clean platinum (111) surface, reaction MoO2Cl2 → MoO2Cl* + Cl* at a full inhibitor layer of bis(dimethylamino)dimethylsilane (bound by SiMe2(NMe2)2 → SiC6H17N2* + ½ H2; 1.2 per nm²), less one molecule per cell,, 1.67 nm² supercell
functional: r²SCAN+rVV10
Bader charge of the reacting Pt atom at the transition state: 0.02 e
Bader charge of the reacting Mo atom at the transition state: 2.23 e
Bader charge of the reacting Cl atom at the transition state: -0.46 e